rev-vdW-DF2 gives the reaction Ir(EtCp)(chd)* → Ir(EtCp)* + chd* on Ir(111) precovered with 3.7 NH per nm² (1.61 nm² cell, chd: 1,3-cyclohexadiene) (remark: the layer has a lower arrangement that the search missed; the search may have missed a lower arrangement of the layer; DFT didn't follow the whole path) a length of the breaking Ir-C bond in the transition state of 2.09 Å, a magnitude of the imaginary vibrational wavenumber at the saddle point, slab kept rigid of 125 cm^-1, a net Bader charge on the adsorbate in the activated complex of 0.03 e and a zero-point energy correction to the forward activation energy of -0.10 eV.

HSE06-D3(BJ)//r2SCAN+rVV10 gives the reaction GaI3* → GaI3(g) at the added Ga atom (originally bonded to 6 F) on GaF3(01-12) with one added GaF3 unit (2.01 nm² cell) (remark: not checked against measurements; a state may be metastable) an energy required for desorption of the etch product of 1.94 eV.